{"compound": "calcium gold silicide (CaAuSi)", "space_group": "Imm2", "system": "197Au Mössbauer spectrum", "method": "r²SCAN", "ΔEQ(Au) [mm/s]": 4.84, "Vzz at the Au nucleus [×10²¹ V/m²]": 45.4, "EFG asymmetry parameter η at the Au site": 0.16}
{"compound": "terbium iridium bromide (Tb7IrBr12)", "space_group": "R-3", "system": "193Ir Mössbauer spectrum", "method": "r2SCAN+rVV10", "ΔEQ(Ir) [mm/s]": -0.11, "Vzz at the Ir nucleus [×10²¹ V/m²]": -0.74, "EFG asymmetry parameter η at the Ir site": 0.00}
{"compound": "Hf2ZrIrN", "space_group": "Cmcm", "system": "193Ir Mössbauer spectrum", "method": "r²SCAN", "ΔEQ(Ir) [mm/s]": 6.32, "Vzz at the Ir nucleus [×10²¹ V/m²]": 39.3, "EFG asymmetry parameter η at the Ir site": 0.50}
{"compound": "Zr-Ni-Ir compound ZrNi2Ir", "space_group": "P4/mmm", "system": "193Ir Mössbauer spectrum", "method": "r²SCAN", "ΔEQ(Ir) [mm/s]": -2.12, "Vzz at the Ir nucleus [×10²¹ V/m²]": -13.7, "EFG asymmetry parameter η at the Ir site": 0.00}
{"compound": "La2AuZn7", "space_group": "P-4m2", "system": "197Au Mössbauer spectrum", "method": "r²SCAN", "ΔEQ(Au) [mm/s]": 0.21}
{"compound": "francium gold iodide (Fr3AuI6)", "space_group": "Immm", "system": "197Au Mössbauer spectrum", "method": "r2SCAN+rVV10", "ΔEQ(Au) [mm/s]": 1.53, "Vzz at the Au nucleus [×10²¹ V/m²]": 14.4, "EFG asymmetry parameter η at the Au site": 0.01}
{"compound": "Y-Ir-In compound Y6IrIn2", "space_group": "Amm2", "system": "193Ir Mössbauer spectrum", "method": "r²SCAN", "ΔEQ(Ir) [mm/s]": 5.24, "Vzz at the Ir nucleus [×10²¹ V/m²]": 33.7, "EFG asymmetry parameter η at the Ir site": 0.24}
{"compound": "gold copper silicide (Au2CuSi)", "space_group": "Imm2", "system": "197Au Mössbauer spectrum", "method": "r²SCAN", "ΔEQ(Au) [mm/s]": -2.03, "Vzz at the Au nucleus [×10²¹ V/m²]": -19.0, "EFG asymmetry parameter η at the Au site": 0.21}
{"compound": "Al2Ir2NiZr3Mg", "space_group": "Amm2", "system": "193Ir Mössbauer spectrum", "method": "r²SCAN", "ΔEQ(Ir) [mm/s]": 5.89, "Vzz at the Ir nucleus [×10²¹ V/m²]": 37.8, "EFG asymmetry parameter η at the Ir site": 0.26}
{"compound": "Nb-Au-Ga compound Nb12AuGa3", "space_group": "Pmmm", "system": "197Au Mössbauer spectrum", "method": "r²SCAN", "ΔEQ(Au) [mm/s]": 0.47, "Vzz at the Au nucleus [×10²¹ V/m²]": 4.34, "EFG asymmetry parameter η at the Au site": 0.44}
{"compound": "Cu-Ag-Au-Al compound Cu2AgAu2Al2", "space_group": "C2/m", "system": "197Au Mössbauer spectrum", "method": "r²SCAN", "ΔEQ(Au) [mm/s]": -0.80, "Vzz at the Au nucleus [×10²¹ V/m²]": -6.62, "EFG asymmetry parameter η at the Au site": 0.93}
{"compound": "Rh-Au-Zn compound RhAuZn2", "space_group": "P4/mmm", "system": "197Au Mössbauer spectrum", "method": "r²SCAN", "ΔEQ(Au) [mm/s]": -2.05, "Vzz at the Au nucleus [×10²¹ V/m²]": -19.3, "EFG asymmetry parameter η at the Au site": 0.00}
{"compound": "Au-Zn-Sn compound Au2Zn4Sn", "space_group": "P4_2/mnm", "system": "197Au Mössbauer spectrum", "method": "r²SCAN", "ΔEQ(Au) [mm/s]": -2.31, "Vzz at the Au nucleus [×10²¹ V/m²]": -21.7, "EFG asymmetry parameter η at the Au site": 0.17}
{"compound": "Mn2Pd3Au2", "space_group": "C2/m", "system": "197Au Mössbauer spectrum", "method": "r²SCAN", "ΔEQ(Au) [mm/s]": 0.66, "Vzz at the Au nucleus [×10²¹ V/m²]": 5.42, "EFG asymmetry parameter η at the Au site": 0.96}
{"compound": "NaAuC2", "space_group": "P4/mmm", "system": "197Au Mössbauer spectrum", "method": "r²SCAN", "ΔEQ(Au) [mm/s]": -10.10, "Vzz at the Au nucleus [×10²¹ V/m²]": -95.2, "EFG asymmetry parameter η at the Au site": 0.00}
{"compound": "Ni-Au-Sn compound Ni4Au2Sn7", "space_group": "C2/m", "system": "197Au Mössbauer spectrum", "method": "r²SCAN", "ΔEQ(Au) [mm/s]": -2.64, "Vzz at the Au nucleus [×10²¹ V/m²]": -22.0, "EFG asymmetry parameter η at the Au site": 0.92}